Computed values

hydroxylated (101) face of α-cristobalite SiO2 with 4.9 OH nm⁻² present as single silanols, band of the Hf-O stretch of OH bonded to Hf (mixed with the antisymmetric Hf-O stretch of O bonded to two Hf; one mode per cell) at the reacting site after the step Hf-O-H* + HfCl4 → Hf-O-HfCl3* + HCl (earlier: HfCl4 binds at O-H and loses Cl as HCl, then H2O replaces the grafted group's Cl with OH, releasing HCl (three times)), 1.6 nm² surface cell | PBEsol (remark: not checked against measurements; the product may have lower forms; less sure, as it couples to atoms that were held; rough, from few k-points) | infrared intensity (per cell, summed over both in-plane directions) 480 km/mol
NH2/NH-terminated β-Si3N4(0001) (6.0 NH2 nm⁻², 6.0 NH nm⁻²), band of the symmetric Si-N stretch of N bonded to Hf and two Si (one mode per cell) at the reacting site after the step N-HfCl(NH2)2* + NH3 → N-Hf(NH2)3* + HCl (earlier: HfCl4 binds at N-H and loses Cl as HCl, then NH3 replaces the grafted group's Cl with NH2, releasing HCl (twice)), 1.5 nm² surface cell | r²SCAN+rVV10 (remark: not checked against measurements; the product may have lower forms; less sure, as it couples to atoms that were held) | infrared intensity (per cell, field normal to the surface) 95 km/mol
InGaZnO4 (amorphous, surface OH: 6.9 nm⁻²), band of the bend of OH bonded to Ga and In (the higher in wavenumber of 2 such; one mode per cell) at the reacting site before the step O-ZrCl3* + H2O → O-ZrCl2(OH)* + HCl (earlier: ZrCl4 binds at O-H and loses Cl as HCl), 1.2 nm² surface cell | PBEsol (remark: not checked against measurements; one small patch, and a learned potential made the glass; other bonds also changed, which the equation doesn't show; rough, from few k-points) | infrared intensity (per cell, summed over both in-plane directions) 59 km/mol
clean Si(001)-2×1, band of the scissor of SiH2 bonded to Cl and Si (one mode per cell) at the reacting site after the step SiH3Cl(g) → SiH2Cl* + H* (at the two atoms of one dimer (bare Si and bare Si)), 2.4 nm² cell | r²SCAN+rVV10 (remark: not checked against measurements; the product may have lower forms) | infrared intensity (per cell, field normal to the surface) 21 km/mol
hydroxylated α-Al2O3(0001), with 15.3 bridging OH per nm², band of the rock of CH2 bonded to C and Si (mixed with the rock of CH3 bonded to C; rock of CH2 bonded to two C; the higher in wavenumber of 2 such; one mode per cell) at the reacting site after the step O-H* + Si(nPr)Cl3 → O-Si(nPr)Cl2* + HCl, 1.4 nm² cell | PBEsol (remark: not checked against measurements; the product may have lower forms; rough, from few k-points) | infrared intensity (per cell, summed over both in-plane directions) 25 km/mol
bare Ir(111), band of the Ir-C stretch of CH3 bonded to Ir (one mode per cell) at the reacting site before the step Me* + H* → CH4 (earlier: CH4 dissociates at a bond to H), 1.0 nm² cell | r²SCAN+rVV10 (remark: not checked against measurements) | infrared intensity (per cell, field normal to the surface) 0.1 km/mol
ruthenium(0001) carrying a quarter monolayer of oxygen in hcp hollows, (2×2), band of the antisymmetric Ru-O stretch of O bonded to Hf and three Ru (2 modes per cell) at the reacting site after the step Hf(NMe2)4 → Hf(NMe2)3* + NMe2*, 1.0 nm² surface cell | PBEsol (remark: not checked against measurements; the product may have lower forms) | infrared intensity (per cell, field normal to the surface) 0.5 km/mol
clean Mo(110) surface, band of the up-and-down vibration of H bonded to three Mo (mixed with the in-plane vibration of H bonded to three Mo; one mode per cell) at the reacting site before the step C5H5* + H* → CpH (earlier: CpH dissociates at a bond to H), 1.1 nm² surface cell | PBEsol (remark: not checked against measurements) | infrared intensity (per cell, field normal to the surface) 0.8 km/mol